Simulation summary

| crystal | space group | system | functional | remark | result |
|---|---|---|---|---|---|
| Ti4N3 | I4/mmm | (100) surface, 8.4 Å film | PBEsol | - | D(E) averaged from about 0.2 eV below to about 0.2 eV above EF 0.634 states/eV per atom |
| AuBi2As | - | slab model of the (11-20) surface, about 10 Å thick (on the ordered crystal's own axes), with Ag for the outermost Au | HSE06 | - | calculated Eg 0.00 eV |
| La2Pd4Zn3In | P-4m2, tetragonal | neutral lanthanum vacancy, 30-atom cell | r2SCAN | - | D(E) averaged from about 0.4 eV below to about 0.4 eV above EF 0.529 states/eV per atom |
| ZnCd4SeS4 | P1, triclinic | - | HSE06 | - | strong-absorption onset (α = 10 μm⁻¹) 3.780 eV; R at 589 nm 17.68 %; n(589 nm) 2.451; extinction coefficient at 589 nm 0.011; n(193 nm) 2.772; extinction coefficient at 193 nm 1.255 |
| (110)-oriented Pd8Si2S surface | C2/m, monoclinic | 11.5 Å film | HSE06 | - | D(E) averaged from about 0.2 eV below to about 0.2 eV above EF 0.304 states/eV per atom |
| (101)-oriented CaY2Au3 surface | P4/mmm, tetragonal | 10.1 Å film | WC | doubtful: it includes the strain energy of another functional's geometry | γ_surf 1.22 J m-2 |
| Ba3SrTa2O9 | P-3m1, trigonal | - | vdW-DF-C09 | doubtful: the result may have an error that comes from the set-up or the analysis | electron band mass 0.66 m0 |
| (100)-oriented RbICl surface | P-1, triclinic | 18.3 Å film | rMGGAC | - | ionization potential 5.82 eV |